DFT results

According to DFT-r2SCAN, Ru_Al at the Σ5 (210)[001] STGB of CsCl-type RuAl (substituting on the most open Al site, one antisite atom per 1.19 nm²) (remark: not checked against measurements) has an E_seg vs. substitutional solute in bulk RuAl (E_seg < 0: segregation favored) of -0.53 eV.